Calculated properties

When cubic ordered Hg$_{0.25}$Zn$_{0.75}$S [P-43m, No. 215] is calculated with PET-OMat-S (machine-learned potential), the enthalpy of formation is -0.63 eV per atom.